First-principles data

crystal	method	remark	dTS(Nb-C), breaking bond [angstrom]	net QTAIM charge on the adsorbate in the transition state [e]	ΔE_ZPE‡ for the forward reaction [eV]
dissociation of adsorbed Nb(CH₃) into adsorbed Nb and adsorbed CH₃ on the Si-terminated NbSi₂(101̄2) surface	rev-vdW-DF2	the saddle has no imaginary mode on a rigid slab; an earlier saddle may be higher; the saddle is mainly another motion than the bond's breaking	3.86	0.05	0.06